Calculations on a cubic barium oxide (100)/cubic potassium selenide (111) stack with r2SCAN+rVV10 with HSE06 band edges yield a valence offset (film less substrate) of -0.0371 eV and a conduction offset (film less substrate) of 0.229 eV.
With r2SCAN+rVV10 with HSE06 band edges, we obtain for a tetragonal Ga$_2$AsP(100) [zincblende (110)]/monoclinic gallium oxide (100) stack a valence offset (film less substrate) of 2.96 eV and a conduction offset (film less substrate) of 0.547 eV.
With r2SCAN+rVV10, we obtain for Fm-3m CaTe(100) on Fm-3m Ar(111) a work of separation of 0.122 J/m², a shortest distance across of 4.18 Å and an interface dipole of 0.0744 eV.
With r2SCAN+rVV10, we obtain for I4/m Nb5Te4(110) on Fddd TiSi2(111) a work of separation of 0.856 J/m², a shortest distance across of 2.52 Å and a contact potential of -0.567 eV.
Calculations on cobalt disilicide/Ga$_2$AsSb(001) with r2SCAN with HSE06 band edges (remark: this method failed a lab check: a barrier's change between two contacts on one III–V crystal; this method failed a lab check: a barrier's change between two nitrides or other such compounds on Si or Ge) yield an electron barrier of 0.159 eV and a hole barrier of 0.253 eV.
Calculations on tetragonal Ta$_2$Se(001) covered by bct indium(110) with r2SCAN+rVV10 yield a work of separation of 0.586 J/m², a shortest distance across of 3.50 Å and a contact potential of 0.324 eV.
With r2SCAN+rVV10 with HSE06 band edges, we obtain for cubic Sr$_3$SnO(100) on a tetragonal Hg$_2$GeSe$_4$(001) substrate (remark: this method failed a lab check: a barrier's change between two metals on one substrate) an electron barrier of -0.186 eV and a hole barrier of 1.31 eV.
Calculations on an anti-K2NiF4-type Ca$_4$P$_2$O(001)/monoclinic tantalum oxynitride (11$\bar{1}$) stack with r2SCAN+rVV10 with HSE06 band edges yield a valence offset (film less substrate) of 2.22 eV and a conduction offset (film less substrate) of 1.18 eV.
With r2SCAN+rVV10 with HSE06 band edges, we obtain for 1L-MoSi$_2$N$_4$/1L-molybdenum disulfide an electron barrier from the lower sheet into the upper of 0.585 eV.
With r2SCAN+rVV10, we obtain for cubic hafnium nitride (100) covered by orthorhombic tungsten diphosphide (010) a work of separation of 1.97 J/m², a shortest distance across of 2.59 Å and a contact potential of 2.90 eV.
With r2SCAN+rVV10, we obtain for Fm-3m Pt(100) on Pm-3m MgPd(100), fit 2 a work of separation of 3.95 J/m², a shortest distance across of 2.54 Å and a contact potential of 2.67 eV.
With r2SCAN+rVV10 with HSE06 band edges, we obtain for an orthorhombic InSbS$_3$(001)/trigonal silica(10$\bar{1}$0) stack a valence offset (film less substrate) of 4.09 eV and a conduction offset (film less substrate) of -1.62 eV.
With r2SCAN, we obtain for Gd$_3$Si$_5$/SiGe(001) an interface energy of 0.698 J/m².
With r2SCAN+rVV10 with HSE06 band edges, we obtain for Pnma YF3(111) on Immm LiC(101) a valence offset (film less substrate) of -3.41 eV and a conduction offset (film less substrate) of 2.26 eV.
Calculations on MgI2 on CdPSe3 with r2SCAN+rVV10 yield a binding energy of 10.3 meV/Å², a spacing of 3.78 Å and an interface dipole of -0.0477 eV.
Calculations on hexagonal tungsten disulfide (0001) covered by cubic calcium(100) with r2SCAN+rVV10 yield a shortest distance across of 2.78 Å and an interface dipole of -1.62 eV.
Calculations on R3m KNO3(11-20) on I-42d CuGaSe2(101), fit 2 with r2SCAN+rVV10 yield a work of separation of 0.253 J/m², a shortest distance across of 2.02 Å and an interface dipole of -0.903 eV.
Calculations on rhodium silicide/gallium arsenide (110) with r2SCAN yield an interface energy of 1.30 J/m².
With r2SCAN+rVV10, we obtain for Fm-3m Co2FeGa(100) on P63mc BeO(10-10) (remark: this method failed a lab check: work of separation) a work of separation of 1.32 J/m².
With r2SCAN+rVV10, we obtain for P63mc InN(11-20) on F-43m BP(111)A, fit 2 a work of separation of 2.66 J/m², a shortest distance across of 1.39 Å and an interface dipole of 0.283 eV.
With r2SCAN+rVV10 with HSE06 band edges, we obtain for Fm-3m TiN(100) on Fd-3m ZnGa2O4(100) (remark: this method failed a lab check: a barrier's change between two metals on one substrate) an electron barrier of 0.251 eV and a hole barrier of 4.17 eV.
With r2SCAN+rVV10, we obtain for trigonal lanthanum oxysulfide (01$\bar{1}$1) covered by cubic yttrium hexaboride (110) a shortest distance across of 1.44 Å and an interface dipole of 2.64 eV.
With r2SCAN+rVV10 with HSE06 band edges, we obtain for a tetragonal bismuth oxyfluoride (001)/anosovite-type tantalum(V) nitride (110) stack a valence offset (film less substrate) of -2.21 eV and a conduction offset (film less substrate) of -0.244 eV.
With r2SCAN+rVV10 with HSE06 band edges, we obtain for R-3c AlF3(10-14) on Pm-3m Ca3SnO(110) a valence offset (film less substrate) of -9.27 eV and a conduction offset (film less substrate) of 1.24 eV.
With r2SCAN+rVV10 with HSE06 band edges, we obtain for a loellingite iron diarsenide (101)/orthorhombic perovskite barium titanate (010) stack, fit 2 a valence offset (film less substrate) of 2.93 eV and a conduction offset (film less substrate) of 0.735 eV.
Calculations on SrCa2O3 (Immm) with r2SCAN yield a bulk modulus of 107 GPa.
With r2SCAN+rVV10 with HSE06 band edges, we obtain for a MgAgAs-type HoAuSn(110)/tetragonal tin dioxide (100) stack (remark: 4f levels left out) a valence offset (film less substrate) of 3.56 eV and a conduction offset (film less substrate) of 0.744 eV.
With r2SCAN+rVV10 with HSE06 band edges, we obtain for Pnma BaI2(001) on Fd-3m Ge(111) a valence offset (film less substrate) of -2.21 eV and a conduction offset (film less substrate) of 1.01 eV.
Calculations on tetragonal TiGa$_3$(112) on a cubic rubidium sulfide (110) substrate with r2SCAN+rVV10 with HSE06 band edges (remark: this method failed a lab check: a barrier's change between two metals on one substrate) yield an electron barrier of 0.313 eV and a hole barrier of 2.65 eV.
With r2SCAN+rVV10, we obtain for rhombohedral aluminum fluoride (01$\bar{1}$2) covered by cubic tantalum carbide (100) (remark: this method failed a lab check: work of separation) a work of separation of 0.423 J/m².
Calculations on platinum(001) bonded to lithium chloride (110) (rock salt type) with r2SCAN+rVV10 yield a spacing of 2.35 Å.
Calculations on scandium monosilicide on top of a-Al$_2$O$_3$ with r2SCAN (remark: a learned potential made the glass; this method failed a lab check: effective work function on HfO₂) yield an effective work function of 3.53 eV.